compound & space group & theory & computed bandgap [eV] \\
\hline
Al3GaTe6 & P1 & DFT-PBEsol & 0.4 \\
K$_{3}$P (potassium phosphide) & P6$_{3}$/mmc & HSE06@PBE & 0.9 \\
AuSr$_{2}$As & R$\bar{3}$m & B1WC & 0.8 \\
KCP & Cc & DFT-HSE06 & 4.0 \\